[r2SCAN+rVV10] α-cristobalite SiO2(101) surface with 4.9 single silanol groups per nm², loss peak (mostly the bend of OH bonded to Hf and Si) in the infrared difference spectrum (after less before, reacting groups only, field normal to the surface, 20 cm-1 line width) of the step O-HfCl3* + Me2NNH2 → O-HfCl2(NHNMe2)* + HCl (earlier: HfCl4 binds at O-H and loses Cl as HCl), lateral cell size 1.6 nm² (remark: not checked against measurements; the product may have lower forms): infrared intensity lost (per cell, as that of one line of the same height) = 140 km/mol
[PBEsol on HSE06 geometries] 4H-silicon carbide (P63mc, No. 186), B-on-Si substitution complexed with a Mg-on-Si substitution, 4H polytype, charge +1, spin 1, on the quasi-cubic site of Si and the quasi-cubic site of Si, about C1 symmetry, nucleus: C with 3 Si at 1.85 to 1.87 Å and 1 Mg at 2.15 Å, with the most spin: isotropic ¹³C hyperfine coupling a = 12.2 MHz, axial ¹³C hyperfine coupling b (A∥ = a + 2b) = 15.8 MHz, net spin on the atom (in its Voronoi cell) = 0.351 electrons
[HSE06 hybrid DFT] hafnon (hafnium silicate), Al-on-Si substitution complexed with Si on the Hf site, charge 0, spin 1/2, about C1 symmetry, nucleus: Si with 4 O at 1.57 to 1.64 Å, 2.77 Å from the atom with the most spin (remark: a lower, rearranged state exists): net spin on the atom (in its Voronoi cell) = -0.004 electrons, net s spin on the atom (in its PAW sphere) = -0.002 electrons, net p spin on the atom (in its PAW sphere) = -0.004 electrons, net d spin on the atom (in its PAW sphere) = 0.001 electrons
[ωB97M-V//ωB97X-D3(BJ)] loss of neutral GaCl2 on electron ionization of gaseous GaCl2(NiPr2) to leave a rearranged NiPr2⁺ cation and 2 free electrons (remark: not checked against measurements): thermochemical threshold energy at 0 K = 7.73 eV
[r2SCAN on HSE06 geometries] diamond cubic silicon (Fd-3m, No. 227), Sb substitutional complexed with a Se substitutional, charge 0, spin 1/2, about C3v symmetry, nucleus: Si with 4 Si at 2.36 Å, 3.67 Å from the atom with the most spin, mean of 6 alike (remark: probably depends on the cell's size): net spin on the atom (in its Voronoi cell) = 0.012 electrons
[r2SCAN + T-matrix and Boltzmann transport] alpha-gallium oxide (R-3c, No. 167), Mn-on-Ga substitution, q = +1, S = 3/2, without phonon–carrier scattering, orientational average (remark: this method missed its lab check on dopants that give free carriers; the defect's scattering is probably a little low; leaves out scattering by the defect's spin or reorientation): threshold defect concentration (lowering the lattice thermal conductivity at 300 K by 10%) = 3.3e+20 cm⁻³
[HSE06 hybrid DFT] HZO (HfZrO4) (Pc, No. 7), F-on-O substitution complexed with a Sc-on-Hf substitution, polar orthorhombic phase, Hf and Zr in alternate (001) planes, charge -1, spin 1/2, on the O site with 2 Hf and 1 Zr at a mean 2.11 Å, about C1 symmetry, nucleus: Zr with 7 O at 2.02 to 2.30 Å, 3.52 Å from the atom with the most spin: net spin on the atom (in its Voronoi cell) = 0.006 electrons, net s spin on the atom (in its PAW sphere) = 0.002 electrons, net d spin on the atom (in its PAW sphere) = 0.005 electrons
[HSE06 on r2SCAN geometries] amorphous gallium-zinc oxide (5:1 Ga:Zn), Ga atom (neighbours O at 1.92, 1.96 and 1.99 Å; H at 1.61 and 1.87 Å; nearest metal Ga at 3.02 Å; 1.61 Å from the defect) at an O vacancy holding two H (charge 0; as two H on metals; the missing O was bonded to 2 Ga and 1 Zn; nearest metals Ga at 1.7 Å, Ga at 1.9 Å, Zn at 2.0 Å, Ga at 3.0 Å and Ga at 3.2 Å) (remark: such values missed their lab check; a learned potential made the glass): quadrupole coupling C_Q of ⁷¹Ga = -28.0 MHz, field-gradient asymmetry η = 0.78
[HSE06 hybrid DFT] an O vacancy in amorphous In-Ge oxide (In:Ge = 5:1), mean over 10 sites with 4 In around the O site, Fermi level at the conduction band minimum, against ½O2 (remark: a learned potential made the glass; not checked against measurements): formation energy (charge +2) = 2.46 eV
[HSE06 hybrid DFT] wurtzite GaN (P63mc), Mn on Ga's site next to Sn on Ga's site, charge +1, spin 2, about C1 symmetry, nucleus: Mn with 4 N at 1.94 to 2.06 Å, part of the defect and with the most spin (remark: transition-metal guests' couplings missed their lab check; the orbital term is left out, and may be large): principal ⁵⁵Mn hyperfine value (smallest in size) = -45.2 MHz, principal ⁵⁵Mn hyperfine value (middle in size) = -106 MHz, principal ⁵⁵Mn hyperfine value (largest in size) = -127 MHz, core-polarization part of the isotropic ⁵⁵Mn hyperfine coupling = -235 MHz
[r2SCAN with a full core hole] amorphous indium gallium zinc oxide with an atomic ratio of In:Ga:Zn = 2:3:1, O atom (neighbours Ga at 1.81 Å (which has 4 O), In at 2.11 Å (6 O), In at 2.15 Å (5 O)), quenched, defect-free, sample ID 8, 1 eV broadening applied, energy calibrant: measured ZnO peak (remark: such values missed their lab check; a learned potential made the glass): onset of the O K-edge absorption (where the cross-section reaches 0.25 Mb) = 532.15 eV, centroid of the O K-edge absorption (over 528 to 548 eV) = 538.27 eV, peak energy of the O K-edge absorption (1st of 4 peaks) = 533.8 eV, peak energy of the O K-edge absorption (2nd of 4 peaks) = 538.3 eV, peak energy of the O K-edge absorption (3rd of 4 peaks) = 542.0 eV, peak energy of the O K-edge absorption (4th of 4 peaks) = 545.3 eV
[r2SCAN ΔSCF on r2SCAN+rVV10 geometries] amorphous Ta2O5 with 4.7 OH per nm², C atom (in C8H26HfN4; bonded to 3 H and N; C-N 1.46 Å) of reacted Hf(NMe2)4 (turned into C8H26HfN4 (with H2 from the slab, on O)), coverage 0.79 per nm² (remark: its lab check passed, but had no case like this; one small patch, and a learned potential made the glass; the surface is metastable, as it has a lower form; other products may be lower): core-level C 1s binding energy (from the vacuum level of the adsorbate-free surface, calibrated to one measured line) = 289.81 eV